DFT results

hexagonal TaB<sub>2</sub> by r²SCAN + Boltzmann transport (remark: this method missed its lab check) -> ρ<sub>ph</sub> along the a axis at 295 K 11.6 uOhm cm, phonon-limited electrical resistivity along c at 295 K 11.3 uOhm cm, ρ<sub>ph</sub>,avg at 295 K (average over directions) 11.5 uOhm cm
Si [Fd-3m], ordered alloy with Te on 1 of 16 Si sites, neutral Si15Te cell of symmetry F-43m, in shear on (111) along [11-2], other stresses relaxed by PBEsol (remark: not checked against measurements; another distortion may set in much earlier; the structure may change to another form before the highest stress; the pure host may fail in another way; the functionals may not fail in the same way; earlier instabilities weren't tested) -> relative change in ideal shear strength τ<sub>max</sub> vs. the pure host -58.9 %
Mg<sub>2</sub>Ni<sub>3</sub>Si Laves phase by r²SCAN + Boltzmann transport (remark: this method missed its lab check) -> ρ<sub>ph</sub> along the a axis at 295 K 23.8 uOhm cm, phonon-limited electrical resistivity along c at 295 K 6.68 uOhm cm, ρ<sub>ph</sub>,avg at 295 K (average over directions) 12.8 uOhm cm
amorphous Ga-Zn oxide (Ga:Zn = 1:5), Zn atom (bonded to 4 O at 1.90 to 2.03 Å), defect-free, quenched sample 1 by r²SCAN with semicore states (remark: such values missed their lab check; a learned potential made the glass) -> ⁶⁷Zn quadrupolar coupling constant C_Q -25.6 MHz
SiO<sub>2</sub>/4H-SiC(11-20) interface, Si atom (bonded to 4 O at 1.61 to 1.63 Å; 4.8 Å into the amorphous SiO2 from the interface) in a stack by HSE06 (remark: one small model of the interface) -> IAO partial charge on Si in the ground state 1.84 e
clean RuAl(110) surface, surface Ru atom (bonded to H, 6 Al and 4 Ru, and to As of the adsorbate; 0.1 Å above the adsorbate-free surface's top heavy atom; one of 2 alike) beside reacted AsH3 (split into AsH (on Al and Ru) and 2 × H (on Ru)), adsorbed at an areal density of 1.00/nm² by r²SCAN ΔSCF on r²SCAN+rVV10 geometries (remark: its lab check passed, but had no case like this; its calibration, in a metal, may not carry over; other products may be lower) -> Ru 3d5/2 BE (vs. E<sub>F</sub>, one-point calibration to experiment) 279.02 eV
clean (-111) surface of monoclinic HfO<sub>2</sub>, ordered monolayer of the carboxylic acid C7H6O2 (R-COOH → RCOO* + H*, R = phenyl, H* on a surface anion) by optB88-vdW on rev-vdW-DF2 geometries (remark: this kind of calculation missed its lab check) -> molecular surface concentration (2.29 or 4.58, whichever has the lower energy per molecule) 2.29 molecules/nm²
gaseous Al(NEtMe)3⁻, doublet, anion of: tris(ethylmethylamido)aluminium by ωB97X-D3(BJ) (remark: the ion is at best metastable) -> center–ligand internuclear distance R(Al–N) 1.853 angstrom, minimum N-Al-N angle 106 °, maximum bond angle θ(N-Al-N) 111 °
gas-phase reaction MoF3 → MoF2 + F by a collision-limit estimate on ωB97M(2)//PBE0-D3(BJ) with Lindemann falloff (remark: not checked against measurements) -> common logarithm of an upper bound to k in s⁻¹ at 300 °C, N<sub>2</sub> bath gas at 100 Pa -34.0
diamond-cubic Ge, diffusion of interstitial sodium, path: the lowest for long-range travel, charge +1 by PBEsol (remark: the same calculation in r2SCAN missed its lab check) -> ΔP<sub>min</sub>, lowest principal value of the transition-state elastic dipole tensor less the orientational average of the ground-state one (P > 0 for expansion) -3.5 eV, middle principal value of the elastic dipole difference between the transition state and the orientational average of the ground state, positive for expansion 4.6 eV, maximum eigenvalue of the elastic dipole difference P<sub>saddle</sub> − ⟨P<sub>gs</sub>⟩, with ⟨ ⟩ the average over orientations (positive = expansive) 4.6 eV
electron-induced heterolytic cleavage of gas-phase PCl into the P cation and the Cl anion by B2GP-PLYP-D3(BJ)//ωB97X-D3(BJ) (remark: not checked against measurements) -> reaction threshold energy from thermochemistry at 0 K 10.11 eV
single gas-phase pair of neutral K and Bi atoms, lowest-lying state found, unrestricted orbitals by scalar-relativistic MP2 (remark: unlike r2SCAN's) -> N↑ − N↓ at 0.9 Å separation 0.00
S-substituted GaN (P63mc, N-site dopant fraction 2.08%, dopant density 9.2×10²⁰ cm⁻³), periodic charge-neutral doping, pristine r2SCAN lattice constants, SOC not included by HSE06 on r²SCAN geometries (remark: this method missed its lab check) -> computed E<sub>g</sub>(charged) − E<sub>g</sub>(neutral) for the undoped host with as many extra electrons in jellium -0.102 eV, absorption-edge upshift ΔE (undoped host + jellium, same electron concentration n) 1.250 eV, electron effective mass from the plasma frequency (undoped host in jellium, same n) 0.399 mₑ, bare plasma energy of the jellium-doped host at the same electron density 1.78 eV
gaseous Mo(CO)5(OH2)⁺, doublet, cation of: aquapentacarbonylmolybdenum by ωB97X-D3(BJ) -> Hirshfeld charge on Mo 0.34 e, lowest net charge of one carbonyl ligand from Hirshfeld population analysis 0.07 e, highest q<sub>Hirshfeld</sub> among the carbonyl ligands 0.08 e, Hirshfeld charge on the aqua ligand 0.27 e, Hirshfeld ρ<sub>s</sub>(Mo) 0.69, lowest net spin N<sub>α</sub> − N<sub>β</sub> on one CO ligand (Hirshfeld partitioning) 0.04
an isolated pair of neutral C and Ne atoms, lowest electronic state found, head-on collision, by centre-of-mass energy by scalar-relativistic MP2 (remark: not checked against measurements) -> turning-point distance for a collision energy of 1000 eV 0.2438 angstrom, turning-point distance for a collision energy of 3000 eV 0.1331 angstrom
the gas-phase dissociative ionization e⁻ + IrCp(CO)(N2) → IrCp(N2)⁺ + CO + 2 e⁻ by ωB97M-V//ωB97X-D3(BJ) (remark: not checked against measurements; far from the other functionals) -> reaction threshold energy from thermochemistry at 0 K 9.22 eV